First-principles data

When Bi substituting for Hf in Co2HfSi2 (I4/mmm) (1 in 5) is calculated with r2SCAN meta-GGA, the density of states N(E) averaged over approximately EF ± 0.4 eV is 0.515 states/eV per atom.

We ran DFT (PBEsol) on a Fe substitutional on Zr (12-fold site) in Zr5Te4 (I4/m) (1 out of 15) and found that its density of states N(E) averaged over approximately EF ± 0.4 eV is 0.583 states/eV per atom, its spin polarization near the Fermi level is -0.35 %, its net μ_spin per cell is 2.126 μ_B and its largest on-site spin moment is 2.474 μ_B.

We ran DFT (PBEsol) on a Sn substitutional on In (site 5 of 5) in In5Al2N3As4 (R3m) (1 out of 15) and found that its density of states N(E) averaged over approximately EF ± 0.4 eV is 0.087 states/eV per atom.

When Y3GaN (Pm-3m) is calculated with revTPSS, the density of states N(E) averaged over approximately EF ± 0.4 eV is 0.389 states/eV per atom.

When a W substitutional on Ti in Ni3Sn-type Ti3In (1 out of 18) is calculated with SCAN+rVV10, the density of states N(E) averaged over approximately EF ± 0.4 eV is 1.151 states/eV per atom.

We ran HSE06 hybrid DFT on TaCrMo4 (P2/m) and found that its density of states N(E) averaged over approximately EF ± 0.4 eV is 0.429 states/eV per atom.

When an Ag substitutional on Sn in α-tin monoxide (1 out of 16) is calculated with DFT-LDA, the density of states N(E) averaged over approximately EF ± 0.4 eV is 0.105 states/eV per atom.

When Ca2Pt3AuGe4 (P-4m2) is calculated with DFT-LDA, the density of states N(E) averaged over approximately EF ± 0.4 eV is 0.432 states/eV per atom.

We ran DFT (PBEsol) on a neutral N-site vacancy (site 2 of 4) in ditungsten trinitride (Cm) (periodic cell with 30 atoms) and found that its density of states N(E) averaged over approximately EF ± 0.4 eV is 0.197 states/eV per atom.

When Hf3Pd5 (P4/mmm) is calculated with MS0, the density of states N(E) averaged over approximately EF ± 0.4 eV is 0.498 states/eV per atom.

We ran HSE06 hybrid DFT on a neutral Sc vacancy (site 3 of 3) in Sc4TeSe3 (Pmmm) (32-atom cell) and found that its density of states N(E) averaged over approximately EF ± 0.4 eV is 0.477 states/eV per atom.

We ran MS-B86bl on an In substitutional on Fe (next to 3 Fe and 5 Si) in Fe11Si5 (Pm-3m) (9.09% In substitution) and found that its density of states N(E) averaged over approximately EF ± 0.4 eV is 0.644 states/eV per atom, its spin polarization near the Fermi level is -7.61 %, its net μ_spin per cell is 17.74 μ_B and its largest on-site spin moment is 2.651 μ_B.